Q: What does AM05 give for Sc4CoCu3 (P4/mmm)?
A: The ΔH_f is -0.26 eV per atom.